First-principles data

We ran r2SCAN+D3(BJ) on C8H18N4O6 in P21/c and found that its calculated band gap is 3.95 eV.